Computed values

With PBE with ACBN0's U's, we obtain for triclinic KSi$_2$BS$_6$ (P1) an average ACBN0 Hubbard U on the p orbitals of the most electronegative anion of 4.5 eV.